Computed values

Compound & Case & Method & ²⁷Al CQ [MHz] & Integrated spin magnetization in the atom's Voronoi volume [electrons] \\
\hline
wurtzite aluminum nitride & Ca(Al) center, charge 0, spin 1/2, about Cs symmetry, nucleus: Al with 4 N at 1.88 to 1.90 Å, 3.28 Å from the atom with the most spin, mean of 2 alike & DD-PBE0 on HSE06 geometries & 2.54 & -0.001 \\